First-principles data

1. amorphous Si3N4 with 4.3 NH2 and 4.3 NH per nm², MoO2Cl2 adsorbed on a full inhibitor layer of benzotriazole (bound by benzotriazole + NH2* → C6H4N3* + NH3; 3.4 per nm²), 1.16 nm² cell: transition-state theory on optB88-vdW//r²SCAN+rVV10 (remark: not checked against measurements; one patch of a glass that a learned potential made; the slab has a lower form; with estimated vibrations) Arrhenius activation energy of molecular desorption at 400 °C 0.86 eV, log10(k_des/s⁻¹) for molecular desorption at 250 °C 9.3, log10(k_des/s⁻¹) for molecular desorption at 400 °C 11.2, log10(k_des/s⁻¹) for molecular desorption at 550 °C 12.4
2. bare ruthenium(0001), 1,3-diisopropylimidazol-2-ylidene adsorbed, 1.01 nm² cell: transition-state theory on optB88-vdW//r²SCAN+rVV10 (remark: not checked against measurements; crowded by its periodic images) Arrhenius activation energy of molecular desorption at 250 °C 2.71 eV, log10(k_des/s⁻¹) for molecular desorption at 150 °C -12.4, log10(k_des/s⁻¹) for molecular desorption at 250 °C -6.2, log10(k_des/s⁻¹) for molecular desorption at 350 °C -2.0, log10(k_des/s⁻¹) for molecular desorption at 450 °C 0.9
3. amorphous Al₂O₃ film surface with an areal OH density of 7.2/nm², MoO2Br2 adsorbed on a full inhibitor layer of acetylacetone (enol) (bound by Hacac + OH* → C5H7O2* + H2O; 3.6 per nm²), less one molecule per cell,, 1.11 nm² cell: transition-state theory on optB88-vdW//r²SCAN+rVV10 (remark: not checked against measurements; one patch of a glass that a learned potential made; the slab has a lower form; with estimated vibrations) Arrhenius activation energy of molecular desorption at 400 °C 1.03 eV, log10(k_des/s⁻¹) for molecular desorption at 250 °C 7.9, log10(k_des/s⁻¹) for molecular desorption at 400 °C 10.2, log10(k_des/s⁻¹) for molecular desorption at 550 °C 11.6
4. methylated amorphous SiO₂ with 2.8 × 10¹⁴ Si-CH₃/cm² and 1.4 × 10¹⁴ OH/cm² (SiOCH model), AsH3 adsorbed, 1.45 nm² cell: transition-state theory on r²SCAN+rVV10 (remark: not checked against measurements; one patch of a glass that a learned potential made; the slab may have a lower form) Arrhenius activation energy of molecular desorption at 250 °C 0.26 eV, log10 of the pre-exponential factor for molecular desorption in s⁻¹ at 250 °C 14.3, log10(k_des/s⁻¹) for molecular desorption at 150 °C 11.3, log10(k_des/s⁻¹) for molecular desorption at 250 °C 11.9, log10(k_des/s⁻¹) for molecular desorption at 350 °C 12.2, log10(k_des/s⁻¹) for molecular desorption at 450 °C 12.5
5. bare copper(111), bis(ethylcyclopentadienyl)ruthenium adsorbed on a full inhibitor layer of pivalic acid (bound by tBuCOOH → C5H9O2* + ½ H2; 3.4 per nm²), less one molecule per cell,, 1.48 nm² cell: transition-state theory on optB88-vdW//r²SCAN+rVV10 (remark: not checked against measurements; the inhibitors move aside, over an unknown barrier; with estimated vibrations) Arrhenius activation energy of molecular desorption at 250 °C 0.68 eV, log10(k_des/s⁻¹) for molecular desorption at 150 °C 10.1, log10(k_des/s⁻¹) for molecular desorption at 250 °C 11.7, log10(k_des/s⁻¹) for molecular desorption at 350 °C 12.7
6. amorphous HfO2 with 6.7 OH per nm², HfCl4 adsorbed on a full inhibitor layer of ethanethiol (bound by EtSH + OH* → C2H5S* + H2O; 3.3 per nm²), 1.19 nm² cell: transition-state theory on optB88-vdW//r²SCAN+rVV10 (remark: not checked against measurements; one patch of a glass that a learned potential made; with estimated vibrations) Arrhenius activation energy of molecular desorption at 250 °C 1.36 eV, log10(k_des/s⁻¹) for molecular desorption at 150 °C 2.0, log10(k_des/s⁻¹) for molecular desorption at 250 °C 5.1, log10(k_des/s⁻¹) for molecular desorption at 350 °C 7.2
7. bare tungsten(110), triethylaluminium adsorbed on a full inhibitor layer of aniline (bound by aniline → C6H6N* + ½ H2; 2.0 per nm²), less one molecule per cell,, 1.48 nm² cell: transition-state theory on r²SCAN+rVV10 (remark: not checked against measurements; with estimated vibrations) Arrhenius activation energy of molecular desorption at 250 °C 2.59 eV, log10 of the pre-exponential factor for molecular desorption in s⁻¹ at 250 °C 20.4, log10(k_des/s⁻¹) for molecular desorption at 150 °C -10.4, log10(k_des/s⁻¹) for molecular desorption at 250 °C -4.5, log10(k_des/s⁻¹) for molecular desorption at 350 °C -0.5
8. bare molybdenum(110), Mo(C6H6)2 adsorbed, 1.12 nm² cell: transition-state theory on optB88-vdW//r²SCAN+rVV10 (remark: not checked against measurements; a structure isn't fully relaxed; crowded by its periodic images; the adsorbed molecule has a nearly broken bond) Arrhenius activation energy of molecular desorption at 250 °C 3.87 eV, log10(k_des/s⁻¹) for molecular desorption at 150 °C -28.2, log10(k_des/s⁻¹) for molecular desorption at 250 °C -19.4, log10(k_des/s⁻¹) for molecular desorption at 350 °C -13.4, log10(k_des/s⁻¹) for molecular desorption at 450 °C -9.1